Computed values

Formula  Symmetry  Case  Theory  Remark  Result
boron nitride  -  nitrogen recoil atom, h-BN structure, bonded to 3 B, 192-atom cell, 0 K, r2SCAN+rVV10 lattice parameters, PKA direction [1 -0.55 -0.45 -0.43] in four-index notation, 45° off-bond, 0.6 Å impact parameter on the N atom 5.0 Å ahead, individual trajectory, recoil energy 24.8 eV  PBEsol on r²SCAN geometries  not checked against measurements  stored energy of the relaxed damage 8.77 eV
IGZO  -  oxygen recoil atom, layered, Ga/Zn-ordered structure, axes b < a < c, bonded to 2 Ga and 2 Zn, 182-atom cell at 0 K, kicked about 3° off the line of one of its bonds, towards that neighbour, 3° from pointing at a bonded neighbour, 82° from the c axis, on a line that passes 0.1 Å from the Ga atom 1.9 Å ahead  r²SCAN molecular dynamics  not checked against measurements  stored energy E_stored of the relaxed displacement damage from a primary knock-on atom of 35.7 eV 6.16 eV
Sb2Te3  -  recoiling Te atom, tetradymite structure, bonded to 3 Sb, 140-atom cell at 0 K, at r2SCAN+rVV10's lattice, kicked along [0.93 -1 0.07 0.06], 19° from pointing at a bonded neighbour, on a line that passes 1.0 Å from the Sb atom 2.8 Å ahead, one trajectory after a recoil of 18.8 eV  RPBE on r²SCAN geometries  not checked against measurements  stored energy of the relaxed damage 3.30 eV
aluminum antimonide  F-43m, No. 216  aluminum recoil atom, PKA coordinated by 4 Sb, 144-atom supercell, 0 K, recoil direction [-1 -0.72 0.65], 11° from the direction to a bonded neighbor, impact parameter 0.5 Å with the Sb atom 2.6 Å ahead  r²SCAN molecular dynamics  not checked against measurements  stored energy E_stored of the relaxed displacement damage from a primary knock-on atom of 20.6 eV 3.84 eV